[r2SCAN+rVV10] H₂O on a TiN(111) slab whose next N layer is fully exchanged for F, coverage 1.08 per nm², intact (remark: an idealized termination): closest-contact distance between adsorbate O and surface Ti atoms not bonded to each other = 3.60 Å, largest change in O–H bond distance upon adsorption = 0.001 Å